{"formula": "In5RhSc", "sg": "P4/mmm", "case": "neutral vacancy on the rhodium sublattice (V_{Rh}), 28-atom supercell, elemental reference states", "xc": "r2SCAN", "E_form [eV]": 1.76}